Computed values

Within SCAN, monoclinic Ca$_2$BiTaO$_6$ in #12 is found to have a ΔH$_f$ of -2.76 eV per atom. trigonal HfWCN in #156 was studied in RPA@r²SCAN, where its ΔH$_f$ equals -0.38 eV per atom. cubic IrIn$_2$ in #225 was studied in RPA@r²SCAN, where its ΔH$_f$ equals -0.23 eV per atom. RhCu6Pt in P-6m2 was studied in DFT-r2SCAN, where its ΔH$_f$ equals -0.04 eV per atom. Within SevenNet-l3i5 (machine-learned potential), trigonal NbMn$_8$Fe$_3$ in #156 is found to have a ΔH$_f$ of 0.00 eV per atom. Within PET-MAD-S 1.6 (machine-learned potential), CuGaSeS in P-4 is found to have a ΔH$_f$ of -0.65 eV per atom. Within DFT-r2SCAN, tetragonal SrNiGa$_6$ in #123 is found to have a ΔH$_f$ of -0.42 eV per atom. Within WC, trigonal BeSnZnSe$_3$ in #156 (remark: doubtful: it includes the strain energy of another functional's geometry) is found to have a ΔH$_f$ of -0.39 eV per atom. HgCd3S3Te in P3m1 was studied in DFT (LDA) (remark: doubtful: it includes the strain energy of another functional's geometry), where its ΔH$_f$ equals -0.43 eV per atom. tetragonal Au$_4$Sn in #87 was studied in BEEF-vdW, where its ΔH$_f$ equals -0.04 eV per atom. orthorhombic TiSe$_3$ in #63 was studied in r²SCAN+D3(BJ), where its ΔH$_f$ equals -0.96 eV per atom. CaCu4In2Sn in R-3m was studied in DFT-r2SCAN, where its ΔH$_f$ equals -0.05 eV per atom. cubic Cs$_2$PdH$_6$ in #225 was studied in DFT-PBEsol, where its ΔH$_f$ equals -0.29 eV per atom. monoclinic Y$_2$Al$_3$Si$_2$ in #12 was studied in r²SCAN+rVV10, where its ΔH$_f$ equals -0.60 eV per atom. V2SSe3 in Pmn21 was studied in r²SCAN+rVV10, where its ΔH$_f$ equals -0.91 eV per atom. Within vdW-DF-cx, NaNbTe₂ in P6̄m2, #187 is found to have a ΔH$_f$ of -0.62 eV per atom. Within MACE-MPA-0 (machine-learned potential), tetragonal CrPt$_6$Sb in #123 is found to have a ΔH$_f$ of -0.20 eV per atom. Within DFT-PBEsol, rhombohedral B$_2$Al$_3$N$_3$P$_2$ in #160 is found to have a ΔH$_f$ of -0.56 eV per atom. monoclinic Zn$_2$CdPb$_4$STe$_6$ in #8 was studied in BLYP (remark: doubtful: it includes the strain energy of another functional's geometry), where its ΔH$_f$ equals -0.36 eV per atom. monoclinic Bi$_4$Sb$_2$Se$_9$ in #8 was studied in DFT (LDA), where its ΔH$_f$ equals -0.37 eV per atom. tetragonal Ba$_2$CuH$_6$ in #139 was studied in TPSS (remark: doubtful: it includes the strain energy of another functional's geometry), where its ΔH$_f$ equals -0.33 eV per atom. Within MACE-MPA-0 (machine-learned potential), orthorhombic CsAuO in #63 (remark: doubtful: it relaxed to a cell whose proportions differ from the given one's by over 8%) is found to have a ΔH$_f$ of -0.90 eV per atom. Within PET-OMat-S (machine-learned potential), TiMo2Cu in P4mm is found to have a ΔH$_f$ of -0.02 eV per atom. Within DFT-r2SCAN, monoclinic W$_2$Nb$_2$C$_3$ in #12 is found to have a ΔH$_f$ of -0.28 eV per atom. trigonal AsS$_2$ in #164 was studied in PET-MAD-S 1.6 (machine-learned potential) (remark: doubtful: it includes the strain energy of another functional's geometry), where its ΔH$_f$ equals 0.00 eV per atom. Within DFT-PBEsol, Au2Ag2Sn3 in Amm2 is found to have a ΔH$_f$ of -0.01 eV per atom. Within DFT-HSE06, tetragonal Ta$_4$VCr$_5$ in #123 (remark: doubtful: it includes the strain energy of another functional's geometry) is found to have a ΔH$_f$ of 0.47 eV per atom. Within MACE-MPA-0 (machine-learned potential), orthorhombic NaBiSn$_2$O$_6$ in #35 (remark: doubtful) is found to have a ΔH$_f$ of -1.63 eV per atom. orthorhombic HfZr$_2$SiO$_8$ in #71 was studied in DFT-PBEsol, where its ΔH$_f$ equals -3.19 eV per atom. tetragonal Ge$_2$Pb$_3$ZnO$_6$ in #99 was studied in SevenNet-0 (machine-learned potential) (remark: doubtful: it includes the strain energy of another functional's geometry), where its ΔH$_f$ equals -1.09 eV per atom. Within MS-PBEl, trigonal CdGeTe in #156 (remark: doubtful: it includes the strain energy of another functional's geometry) is found to have a ΔH$_f$ of 0.05 eV per atom. Within DFT-HSE06, orthorhombic Nb$_2$WReS$_8$ in #25 (remark: doubtful: it includes the strain energy of another functional's geometry) is found to have a ΔH$_f$ of -0.89 eV per atom.